Crystal & Case & Theory & Remark & Energy change on filling the oxygen vacancy from ½F₂ (charge 0 before and +1 after, Fermi level at the conduction band edge, negative if favourable) [eV] & Energy change on filling the oxygen vacancy from ½F₂ (charge +2 before and +1 after, Fermi level at the conduction band edge, negative if favourable) [eV] \\
\hline
amorphous InGaZnO₄ with one O atom replaced by F & O site coordinated by one Ga (1.86 Å), one In (2.17 Å) and two Zn (2.18, 2.19 Å) in the pristine host & HISS & a learned potential made the glass; not checked against measurements; one site in one model & -4.54 & -5.32 \\